First-principles data

## B1 LiF
EOM-CCSD results
average transition energy of the F-center absorption band at the EOM-CCSD level: 5.81 eV
lowest F-center absorption energy (EOM-CCSD): 5.81 eV
F-centre absorption band splitting by equation-of-motion CCSD: 0.00 eV

## hexagonal Nb₅AlSb₃ [P6₃/mcm, hexagonal]
r2SCAN results
magnetization M: 0.00 μB/atom

## trigonal CsNb₃SnSb₂ [P-3m1, trigonal]
r2SCAN+rVV10 results
ρ: 6.77 g/cm^3
energy relative to competing phases: 35 meV/atom
energy of cohesion: 4.69 eV per atom
N(E_F): 0.19 per eV per atom

## trigonal BaSrCaMgSi₂O₈ [P3m1, trigonal]
DD-RSH-CAM with spin-orbit coupling results
calculated band gap E_g: 8.51 eV

## monoclinic Mg₁₃Ni₄VO₁₈ [C2/m, monoclinic]
r2SCAN+U results
largest site-resolved magnetic moment: 2.20 μ_B
net magnetization: 0.00 T
energy advantage of parallel spin alignment over the best alternative arrangement: -50 meV per magnetic atom

## hexagonal NdThNi₄ [P6/mmm, hexagonal]
PBEsol results
ΔE_f: -0.35 eV per atom

## BaSc6Te8 [P2/m]
r2SCAN results
magnetization M: 0.00 μB/atom

## Pd6Ge2Bi [P-62m]
RPBE results
DFT (RPBE) adsorption energy for H*: -0.18 eV
CO adsorption energy using the revised PBE functional of Hammer, Hansen and Nørskov: -1.14 eV
RPBE-calculated ΔE_ads(H) − ΔE_ads(CO): 0.96 eV

## hexagonal MgZr₂N [P6₃/mmc, hexagonal]
r2SCAN results
magnetization M: 0.00 μB/atom

## tetragonal SrPbTe₂ [I4₁/amd, tetragonal]
r2SCAN+rVV10 results
magnetization M: 0.00 μB/atom

## monoclinic SrSc₂Se₄ [P2/m, monoclinic], tellurium at the strontium position
r2SCAN, against HSE06's band edges results
donor CTL below the CB minimum: 1.36 eV
acceptor level above the VBM: 0.78 eV
energy separation between the deepest defect level and the nearest band edge: 0.78 eV

## rhombohedral LiSr₃AlSb₂Se₂ [R3m, rhombohedral]
r2SCAN+rVV10 results
G: 29 GPa
Young's modulus: 71 GPa

## Hf2TaW3 [P-3m1], (11-20) surface
r2SCAN results
work function φ: 4.66 eV

## tetragonal LaPd₅Hg₂ [I4/mmm, tetragonal], (116)-oriented surface
r2SCAN results
work function φ: 3.99 eV

## orthorhombic Fe₂As [Amm2, orthorhombic], (102)-oriented surface
r2SCAN results
surface energy: 0.72 J m⁻²

## hexagonal Ca₂Y₃Ge₃ [P6₃/mcm, hexagonal]
r2SCAN results
bulk elastic modulus: 61 GPa

## orthorhombic CuZnI₃ [C222₁, orthorhombic]
r2SCAN+rVV10 results
ρ: 5.30 g/cm^3
energy of cohesion: 2.51 eV per atom

## Ba2Hg5In [Pmmn]
r2SCAN results
magnetization M: 0.00 μB/atom

## Heusler ScPd₂In [Fm-3m, cubic]
r2SCAN results
G: 44 GPa
Young's modulus: 119 GPa

## monoclinic BaMoS₄ [C2/m, monoclinic]
HSE06 results
calculated band gap E_g: 1.64 eV

## hexagonal NaMn₃Si₃ [P6₃/m, hexagonal]
r2SCAN results
bulk elastic modulus: 79 GPa

## sarcopside-type Fe₃(PO₄)₂
r2SCAN+U results
ρ: 3.91 g/cm^3
energy relative to competing phases: -26 meV/atom
lab value: density = 3.94 g/cm³ (sarcopside, calculated from X-ray cell)

## NdCuO3 [Pbcm]
r2SCAN results
bulk elastic modulus: 137 GPa

## L-SbOF [Pnma, orthorhombic]
an optimally tuned hybrid with spin-orbit coupling results
calculated band gap E_g: 5.50 eV

## cubic Ga₃₂As₃₁ [P-43m, cubic]
r2SCAN+rVV10 results
volume: 22.6 A^3/atom

## trigonal In₁₁(CN₂)₃N₉ [P31m, trigonal]
r2SCAN results
G: 29 GPa
Young's modulus: 78 GPa

## orthorhombic YRh₂B₂ [Fddd, orthorhombic], (010)-oriented surface
r2SCAN results
work function φ: 4.26 eV

## trigonal MgSb₂Te₂ [P-3m1, trigonal]
r2SCAN+rVV10 results
ΔE_f: -0.43 eV per atom

## orthorhombic Pb₂LaCl₂F₅ [Cmcm, orthorhombic], (100)-oriented surface
r2SCAN+rVV10 results
surface energy: 0.25 J m⁻²

## orthorhombic Rb₄Y₂ZnHfO₈ [Cmce, orthorhombic], (001)-oriented surface
band alignment in G0W0 (on r2SCAN's bands) results
remark: the crystal distorts in a learned potential
IP (G0W0, most stable surface): 2.33 eV
G0W0 electron affinity: -2.90 eV

## tetragonal MoPt₈ [I4/mmm, tetragonal]
r2SCAN results
ρ: 20.04 g/cm^3
energy relative to competing phases: -17 meV/atom
energy of cohesion: 5.87 eV per atom
N(E_F): 0.99 per eV per atom

## triclinic TeSe [P1, triclinic], (010)-oriented surface
r2SCAN+rVV10 results
surface energy: 0.22 J m⁻²